DFT results

trigonal In₂Ga₆Te₃Se₅ in P3m1, No. 156, at 1 GPa / r2SCAN+D3(BJ) / hole mass (harmonic mean over directions): 0.232 m_e
monoclinic InGa₃Sb₃As in Cm, No. 8 / PET-OMat-S (machine-learned potential) / shear modulus (Hill average): 26.09 GPa / Young's modulus (Hill average): 65.33 GPa / Poisson's ratio (Hill average): 0.252 / Vickers hardness (empirical estimate): 3.939 GPa / longitudinal speed of sound in a polycrystal: 3.851 km/s / transverse speed of sound in a polycrystal: 2.217 km/s
HfNb2TiSi8 in Cm / r2SCAN meta-GGA / mean distance from the Nb site to its 10 nearest neighbours: 2.716 Å
monoclinic PbZn₅S₂Se₄ in Cm, No. 8 / DFT (PBEsol) / mean distance from the Zn site to its 4 nearest neighbours: 2.425 Å
HfSn3S3Se5 in Pm, -2.25% biaxial strain in the (001) plane / r2SCAN0 / computed band gap: 0.00 eV
rhombohedral Pb₅Zr₃Ti₂O₁₅ in R3m, No. 160, -2.4% biaxial strain in the (0001) plane / DFT (PBE) / hole mass (harmonic mean over directions): 0.756 m_e / energy relative to the unstrained cell: 14.24 meV/atom / mean in-plane stress, positive in tension: -6.603 GPa
hexagonal ScN in P6₃mc, No. 186, on the lattice of InN / SevenNet-l3i5 (machine-learned potential) / elastic constant C44: 49.60 GPa / Poisson's ratio (Hill average): 0.299 / longitudinal speed of sound in a polycrystal: 7.115 km/s / transverse speed of sound in a polycrystal: 3.812 km/s / elastic Debye temperature: 501.8 K [observed: unstrained ScN (Fm-3m): Debye temperature = 721 K]
hexagonal Ta₃C₂Si in P6₃/mmc, No. 194, -1.5% biaxial strain in the (0001) plane, other dimensions held / DFT (PBEsol) / density of states within about 0.4 eV of the Fermi level: 0.416 states/eV per atom / energy relative to the unstrained cell: 10.56 meV/atom / mean in-plane stress, positive in tension: -9.225 GPa